First-principles data

At the PBEsol (partly with r²SCAN force constants) + T-matrix and Boltzmann transport level, an Ag-for-C substitution (AgC) in zinc-blende silicon carbide (q = +3, defect density 1×10²⁰ cm⁻³, without phonon-carrier scattering) (remark: the same calculation in r2SCAN missed its lab check on dopants that give free carriers; the defect's scattering is probably a little low; from a small supercell, whose images affect the defect strongly) shows a lattice thermal conductivity suppression (1 − κ_L/κ_L,0) at 300 K of 64 % and a thermal resistivity increment ΔW (300 K) of 3.7 m K/kW.

At the r²SCAN + T-matrix and Boltzmann transport level, a C-for-O substitution (CO) in corundum-type gallium oxide (charge state +4, off-site C (interstitial–vacancy-like), free-carrier scattering neglected, defect concentration 1×10²⁰ cm⁻³, directionally averaged) (remark: this method missed its lab check on dopants that give free carriers; the defect's scattering is probably a little low) shows a lattice thermal conductivity suppression (1 − κ_L/κ_L,0) at 300 K of 39 % and a thermal resistivity increment ΔW (300 K) of 39 m K/kW.

At the PBEsol (partly with r²SCAN force constants) + T-matrix and Boltzmann transport level, Nb on In's site in zinc-blende InP (F-43m) (charge +2, no free-carrier scattering, 1e20 defects/cm³) (remark: the same calculation in r2SCAN missed its lab check on dopants that give free carriers; the defect's scattering is probably a little low; from a small supercell, whose images affect the defect strongly) shows a lattice thermal conductivity suppression (1 − κ_L/κ_L,0) at 300 K of 61 % and a thermal resistivity increment ΔW (300 K) of 31 m K/kW.

According to r²SCAN + T-matrix and Boltzmann transport, substitutional Fe (FeC) in cubic carbon (C) (Fd-3m, cubic) (neutral defects at 1e20 cm⁻³) (remark: this method missed its lab check) has a lattice thermal conductivity suppression (1 − κ_L/κ_L,0) at 300 K of 73 % and a thermal resistivity increment ΔW (300 K) of 1.2 m K/kW.

At the r²SCAN + T-matrix and Boltzmann transport level, a P-for-Ga substitution (PGa) in rhombohedral indium gallium zinc oxide (ZnInGaO4) (R3m, rhombohedral) (orientationally averaged, ordered configuration, 1×10²⁰ cm⁻³ defects in the +2 charge state, without scattering by free carriers) (remark: this method missed its lab check on dopants that give free carriers; the defect's scattering is probably a little low; the real, disordered material conducts heat much less well; probably a little high, from the phonon mesh) shows a lattice thermal conductivity suppression (1 − κ_L/κ_L,0) at 300 K of 15 % and a thermal resistivity increment ΔW (300 K) of 6.9 m K/kW.

According to HSE06 (partly with r²SCAN force constants) + T-matrix and Boltzmann transport, a Be-for-B substitution (BeB) in cubic boron nitride (BN) (F-43m, cubic) (q = -1, defect density 1×10²⁰ cm⁻³, without phonon-carrier scattering) (remark: the same calculation in r2SCAN missed its lab check on dopants that give free carriers; the defect's scattering is probably a little low) has a lattice thermal conductivity suppression (1 − κ_L/κ_L,0) at 300 K of 14 % and a thermal resistivity increment ΔW (300 K) of 0.18 m K/kW.

According to PBEsol (partly with r²SCAN force constants) + T-matrix and Boltzmann transport, Mg at an interstitial site (Mg_i) in alpha-germanium (q = +2, defect density 1×10²⁰ cm⁻³, without phonon-carrier scattering) (remark: the same calculation in r2SCAN missed its lab check on dopants that give free carriers; the host's gap nearly or wholly closes in this functional) has a lattice thermal conductivity suppression (1 − κ_L/κ_L,0) at 300 K of 18 % and a thermal resistivity increment ΔW (300 K) of 4.3 m K/kW.

According to HSE06 (partly with r²SCAN force constants) + T-matrix and Boltzmann transport, Co on Ga's site in wurtzite GaN (P63mc) (charge -1, 3 unpaired electrons, no free-carrier scattering, 1e20 defects/cm³, averaged over directions) (remark: the same calculation in r2SCAN missed its lab check on dopants that give free carriers; the defect's scattering is probably a little low; leaves out scattering by the defect's spin or reorientation) has a lattice thermal conductivity suppression (1 − κ_L/κ_L,0) at 300 K of 17 % and a thermal resistivity increment ΔW (300 K) of 0.87 m K/kW.

At the HSE06 (partly with r²SCAN force constants) + T-matrix and Boltzmann transport level, Fe on Si's site in β-Si3N4 (P63/m) (charge -1, 5 unpaired electrons, no free-carrier scattering, 1e20 defects/cm³, averaged over directions) (remark: the same calculation in r2SCAN missed its lab check on dopants that give free carriers; the defect's scattering is probably a little low; leaves out scattering by the defect's spin or reorientation; this method makes the pure crystal's conductivity far too high; a defect's relative effect may be much too large) shows a lattice thermal conductivity suppression (1 − κ_L/κ_L,0) at 300 K of 54 %.

At the r²SCAN + T-matrix and Boltzmann transport level, a Ca-for-Al substitution (CaAl) in wurtzite aluminum nitride (P63mc, hexagonal) (defect charge -1, conc. 1E20 cm-3, w/o free-carrier scattering, directional avg.) (remark: this method missed its lab check on dopants that give free carriers; the defect's scattering is probably a little low) shows a lattice thermal conductivity suppression (1 − κ_L/κ_L,0) at 300 K of 53 % and a thermal resistivity increment ΔW (300 K) of 3.3 m K/kW.

According to r²SCAN + T-matrix and Boltzmann transport, Sb on B's site in cubic BAs (F-43m) (neutral, 1e20 defects/cm³) (remark: this method missed its lab check; rough, as its electronic state depends on the k-points; rough, as an atom is too loosely held to be harmonic) has a lattice thermal conductivity suppression (1 − κ_L/κ_L,0) at 300 K of 94 % and a thermal resistivity increment ΔW (300 K) of 11 m K/kW.

According to r²SCAN + T-matrix and Boltzmann transport, interstitial Cu in zinc-blende BP (F-43m) (charge +1, no free-carrier scattering, 1e20 defects/cm³) (remark: this method missed its lab check on dopants that give free carriers) has a lattice thermal conductivity suppression (1 − κ_L/κ_L,0) at 300 K of 60 % and a thermal resistivity increment ΔW (300 K) of 3.2 m K/kW.